{"formula": "In4Ga2Se5S", "sg": "#156", "case": "at a pressure of 2 GPa", "xc": "rev-vdW-DF2", "remark": "doubtful: the gap is so narrow that the bands may be inverted", "direction-averaged hole mass mh (harmonic mean) [m_e]": 0.092}
{"formula": "RhCu4Al5", "sg": "#12", "case": "+4.5% biaxial strain parallel to (010)", "xc": "DFT-r2SCAN", "maximum distance from Cu to its first-shell neighbors [angstrom]": 2.983, "perpendicular strain ε⊥ along the (010) normal [%]": -3.072}
{"formula": "MnB2", "sg": "#191", "case": "+2.4% [0001] uniaxial strain, lateral dimensions fixed", "xc": "mTASK", "magnetization M [μ_B/atom]": 0.00, "observed": "unstrained MnB2 (AlB2 type, P6/mmm): saturation moment per atom 0.0633 μB"}
{"formula": "Ag7Cu", "sg": "#139", "xc": "DFT-HSE06", "formation energy per atom [eV/atom]": 0.03}
{"formula": "VCo", "sg": "#221", "xc": "HSE03", "DOS within ~0.2 eV of EF [states/eV per atom]": 0.307, "near-EF spin polarization [%]": 57.12, "maximum site-projected spin moment [μ_B]": 1.793}
{"formula": "YNiCuZn", "sg": "#160", "xc": "SOGGA11", "DOS within ~0.2 eV of EF [states/eV per atom]": 0.612, "mean magnitude of the group velocity on the Fermi surface [10⁵ m/s]": 4.956}
{"formula": "Ti2WCN2", "sg": "#107", "case": "at a pressure of 8 GPa", "xc": "PBEsol+DMFT", "maximum long-time d-shell magnetic moment in the paramagnetic phase [μ_B]": 0.063, "largest instantaneous d-electron local moment [μ_B]": 1.489, "mass enhancement m*/m": 1.057}
{"formula": "TiRh4Zn2Ge", "sg": "#123", "xc": "AM05", "DOS within ~0.2 eV of EF [states/eV per atom]": 0.308}